Calculated properties

With HSE06, we obtain for YMoN2 in P-1 a theoretical smallest direct gap of 1.17 eV. With a fit to the RPA's screening (on r²SCAN's bands), we obtain for Ti₃SnO₈ in P2/m a screening parameter of 1.44 Å⁻¹. In the lab, CaTiO3 (Pnma) shows a formation enthalpy of -1660.6 kJ/mol, or -3.4423 eV/atom (orthorhombic perovskite, 298 K). Calculations on orthorhombic perovskite CaTiO₃ with r²SCAN+rVV10 yield a formation energy per atom of -3.51 eV/atom. With HSE06+D3, we obtain for SbAsSe3 in Pnma a V/N of 24.2 Å3/atom. Calculations on the (121) surface of orthorhombic SrSnO3 in Pnma with r²SCAN+rVV10 yield an E_surf of 1.60 J m⁻². Calculations on ilmenite-type MgGeO₃ with r²SCAN+U, scaled to measurement yield a r2SCAN+U-derived photon energy of Mn(II) emission of 1.82 eV. Calculations on PuGe₃ in Pm-3m with r²SCAN yield a site magnetic moment (max.) of 4.85 μ_B, a volume magnetization μ0M of 0.00 T, an absolute spin polarisation at the Fermi level of 0.00 % and a min(E_non-FM) − EFM of -119 meV per magnetic atom. Calculations on the (010) facet of Pd₂Cu₅ in C2/c with r²SCAN yield a work function φ of 4.84 eV.